{"formula": "4H-silicon carbide", "case": "Zn-on-Si substitution, energetically preferred configuration in each charge state", "xc": "HSE06", "remark": "not checked against measurements", "lowest eigenvalue of the elastic dipole tensor in charge state -2, with the Fermi level at the VBM (positive for lattice expansion) [eV]": 5.9, "elastic dipole tensor, middle principal component, q = -2, E_F at VBM, positive if the defect expands the lattice [eV]": 5.9, "highest principal component of the elastic dipole tensor, P_max (charge state -2, Fermi level at the valence band maximum, positive for expansion of the host) [eV]": 13.9}
{"formula": "monoclinic HfO2", "sg": "P21/c", "case": "F on O's site next to Si on Hf's site, in its lowest form at each charge", "xc": "HSE06", "remark": "not checked against measurements", "lowest eigenvalue of the elastic dipole tensor in charge state -1, with the Fermi level at the VBM (positive for lattice expansion) [eV]": 5.4, "elastic dipole tensor, middle principal component, q = -1, E_F at VBM, positive if the defect expands the lattice [eV]": 9.5, "highest principal component of the elastic dipole tensor, P_max (charge state -1, Fermi level at the valence band maximum, positive for expansion of the host) [eV]": 14.6}
{"formula": "wurtzite aluminum nitride", "case": "C interstitial, at the lowest point of the migration energy curve", "xc": "r2SCAN", "remark": "a rival form or path lies close; not checked against measurements", "lowest eigenvalue of the elastic dipole tensor in charge state +2, with the Fermi level at the VBM (positive for lattice expansion) [eV]": 8.4, "elastic dipole tensor, middle principal component, q = +2, E_F at VBM, positive if the defect expands the lattice [eV]": 8.4, "highest principal component of the elastic dipole tensor, P_max (charge state +2, Fermi level at the valence band maximum, positive for expansion of the host) [eV]": 30.7}
{"formula": "monoclinic gallium(III) oxide", "case": "Zr–vacancy defect pair (Zr_Ga–V_Ga), at the lowest point of the migration energy curve", "xc": "r2SCAN", "remark": "depends on the cell's size; a rival form or path lies close; not checked against measurements", "lowest eigenvalue of the elastic dipole tensor in charge state -2, with the Fermi level at the VBM (positive for lattice expansion) [eV]": 3.1, "elastic dipole tensor, middle principal component, q = -2, E_F at VBM, positive if the defect expands the lattice [eV]": 8.9, "highest principal component of the elastic dipole tensor, P_max (charge state -2, Fermi level at the valence band maximum, positive for expansion of the host) [eV]": 19.0}
{"formula": "wurtzite gallium nitride", "sg": "P6₃mc", "case": "As–F defect pair (As_N–F_N), energetically preferred configuration in each charge state", "xc": "DD-r2SCAN", "remark": "not checked against measurements", "lowest eigenvalue of the elastic dipole tensor in charge state 0 (positive for lattice expansion) [eV]": 17.4, "intermediate eigenvalue of the elastic dipole tensor in charge state 0 (positive for lattice expansion) [eV]": 31.3, "largest principal value of the elastic dipole tensor in charge state 0 (positive for lattice expansion) [eV]": 37.5}
{"formula": "c-silicon", "case": "B–Li defect pair (B_Si–Liᵢ), energetically preferred configuration in each charge state", "xc": "r2SCAN", "lowest eigenvalue of the elastic dipole tensor in charge state 0 (positive for lattice expansion) [eV]": -8.2, "intermediate eigenvalue of the elastic dipole tensor in charge state 0 (positive for lattice expansion) [eV]": -6.1, "largest principal value of the elastic dipole tensor in charge state 0 (positive for lattice expansion) [eV]": -6.1}